DFT results

monoclinic Pu₂HCl₃ (C2/m, monoclinic)
functional: r²SCAN
sizes of spin moments (with spin-orbit coupling, Pu): 4.69 μB
net spin moment (with spin-orbit coupling): 11.71 μB per formula unit

monoclinic Ba₂NpMoO₆ (barium neptunium molybdenum oxide) (C2/m, monoclinic)
functional: r2SCAN+U
sizes of spin moments (with spin-orbit coupling, Np): 1.64 μB
sizes of spin moments (with spin-orbit coupling, Mo): 1.66 μB

monoclinic Cs₂UI₅Br (Cm, monoclinic)
functional: r2SCAN+U
sizes of spin moments (with spin-orbit coupling, U): 1.89 μB

CaEuAuN (Cmcm)
functional: r²SCAN
sizes of spin moments (with spin-orbit coupling, Eu): 6.47 μB
net spin moment (with spin-orbit coupling): 6.87 μB per formula unit

Tl3Cu2Br2Cl5 (I4/mmm)
functional: r2SCAN+rVV10
sizes of spin moments (with spin-orbit coupling, Cu): 0.44 μB

RbCeHgSe3 (Cmcm)
functional: r2SCAN+rVV10
sizes of spin moments (with spin-orbit coupling, Ce): 1.01 μB

Na2CePaSe4 (P2/m)
functional: r2SCAN+rVV10
sizes of spin moments (with spin-orbit coupling, Ce): 1.11 μB
sizes of spin moments (with spin-orbit coupling, Pa): 1.21 μB
net spin moment (with spin-orbit coupling): 2.91 μB per formula unit

monoclinic Na₂MnNpCl₈ (sodium manganese neptunium chloride) (P2/m, monoclinic)
functional: r2SCAN+U
sizes of spin moments (with spin-orbit coupling, Mn): 4.41 μB
sizes of spin moments (with spin-orbit coupling, Np): 2.74 μB
net spin moment (with spin-orbit coupling): 7.87 μB per formula unit

monoclinic Sr₂CuWO₆ (strontium copper tungsten oxide) (C2/m, monoclinic)
functional: r²SCAN
sizes of spin moments (with spin-orbit coupling, Cu): 0.68 μB

monoclinic Tl₂Ce₂USe₆ (thallium cerium uranium selenide) (C2/m, monoclinic)
functional: r2SCAN+rVV10
sizes of spin moments (with spin-orbit coupling, Ce): 1.00 μB
sizes of spin moments (with spin-orbit coupling, U): 1.86 μB

EuYb2SbI3 (P4/mmm)
functional: r2SCAN+rVV10
sizes of spin moments (with spin-orbit coupling, Eu): 6.86 μB
net spin moment (with spin-orbit coupling): 7.01 μB per formula unit

tetragonal V-Pt-Ga compound V₂Pt₉Ga (P4/mmm, tetragonal)
functional: r²SCAN
sizes of spin moments (with spin-orbit coupling, V): 1.44 μB